Calculated properties

When an MFM capacitor at V = 0 (film: Pca21 Hf0.5Zr0.5O2 (001), both electrodes: MoN (0001) with N termination) (8 cation planes thick, ordered alloy, NiAs-type MoN strained to fit the film, abrupt single-domain model, polarization counted from cubic fluorite) is calculated with PBEsol in Quantum ESPRESSO on r2SCAN+rVV10 geometries (remark: the same calculation in HSE06 missed its lab check; the electrode is strained by up to 8.1%; an electrode reconstructed), the hole barrier Φh at the interface with positive bound polarization charge is 1.24 eV.